Task: estimate the r2SCAN+rVV10 result for Zn4MnSe5 in I-4.
Answer: electron DOS effective mass 0.18 m0, conduction band effective density of states Nc at 300 K 1.9e+18 cm^-3, energy distance to the next-lowest conduction band with the same spin orientation 0.62 eV, hole effective mass mp* 1.0 m0, hole DOS mass mdh 2.2 m0 and effective density of states in the valence band at 300 K 8.1e+19 cm^-3

Task: estimate the r2SCAN shifted to the HSE06 gap result for monoclinic Y(CH3ON)2(HCO2)3 in C2, monoclinic.
Answer: refractive index n (λ → ∞) 1.60, electronic contribution to the dielectric constant 2.56, n(589 nm) 1.62, zero-frequency electronic birefringence Δn(0) 0.041, birefringence (λ = 589 nm) 0.043 and reciprocal dispersive power 51

Task: estimate the r²SCAN result for tetragonal RhSb5Zr10 in I422, tetragonal.
Answer: stiffness matrix element C11 227 GPa, stiffness matrix element C12 99.4 GPa, stiffness matrix element C13 68.0 GPa, stiffness matrix element C33 190 GPa, stiffness matrix element C44 38.3 GPa and stiffness matrix element C66 80.3 GPa

Task: estimate the r²SCAN result for orthorhombic LaNi5P3 in Cmcm, orthorhombic.
Answer: stiffness matrix element C44 56.9 GPa, stiffness matrix element C55 85.2 GPa and stiffness matrix element C66 74.7 GPa